Calculated properties

rhombohedral copper aluminum ditelluride (space group R-3m) by PET-OMAD-S (machine-learned potential) => formation energy -0.14 eV/atom
monoclinic Ga4AlBP6 (space group Cm) by MACE-MPA-0 (machine-learned potential) => formation energy -0.32 eV/atom
trigonal In2GaPSb2 (space group P3m1) by rSCAN => formation energy -0.24 eV/atom
tetragonal AuSn3 (space group I4/mmm) by WC (remark: doubtful: it includes the strain energy of another functional's geometry) => formation energy 0.00 eV/atom
orthorhombic MoPN3 (space group Amm2) by PET-OMAD-S (machine-learned potential) => formation energy -0.40 eV/atom
rhombohedral Ca2SbF (space group R-3m) by DFT (PBE) => formation energy -1.75 eV/atom
rhombohedral CoAuGa2Al2 (space group R-3m) by PW91 (remark: doubtful: it includes the strain energy of another functional's geometry) => formation energy -0.33 eV/atom
orthorhombic lead hafnate (space group Amm2) by AM05 (remark: doubtful: it includes the strain energy of another functional's geometry) => formation energy -2.48 eV/atom
ScInO3 (space group R-3) by r2SCAN meta-GGA => formation energy -2.82 eV/atom
monoclinic TaWMoP3 (space group Cm) by r2SCAN meta-GGA => formation energy -0.69 eV/atom
rhombohedral Sn3Si4Ge7 (space group R3m), R3m ordering, 43% unlike pairs by AM05 => formation energy 0.08 eV/atom
cubic Cr4C3N (space group Pm-3m) by DFT (PBEsol) (remark: not the ground state) => formation energy -0.07 eV/atom
Pb3P2As4I4 (space group P3m1) by SCAN (remark: doubtful: it includes the strain energy of another functional's geometry) => formation energy 0.17 eV/atom
monoclinic Mg3CdO4 (space group C2/m) by DFT (PBEsol) => formation energy -2.33 eV/atom
monoclinic Sn5Zn2O7 (space group C2/m) by r2SCAN meta-GGA => formation energy -1.13 eV/atom
orthorhombic Al4PBi2Sb (space group Pmm2) by PET-OMat-S (machine-learned potential) => formation energy -0.07 eV/atom
VMoGe4 (space group Pmc21) by PET-OMat-S (machine-learned potential) => formation energy -0.12 eV/atom
orthorhombic WTi3Si4 (space group Pmm2) by PET-MAD-S 1.6 (machine-learned potential) => formation energy -0.35 eV/atom
rhombohedral In2GaAl2As5 (space group R3m) by PET-MAD-S 1.6 (machine-learned potential) => formation energy -0.46 eV/atom
hexagonal PtSSe (space group P6_3mc) by PBE+D3(BJ) => formation energy 0.06 eV/atom
WMoS2Se2 (space group P3m1) by PET-OMAD-S (machine-learned potential) (remark: doubtful: it includes the strain energy of another functional's geometry) => formation energy -0.78 eV/atom
monoclinic Sr2FeP2O8 (space group C2/m) by PBE+U => formation energy -3.00 eV/atom
tetragonal lanthanum niobate (space group P-4m2) by DFT-LDA => formation energy -3.25 eV/atom
rhombohedral BaSr2TiCrO8 (space group R3m) by DFT (PBE) (remark: doubtful: it includes the strain energy of another functional's geometry) => formation energy -2.68 eV/atom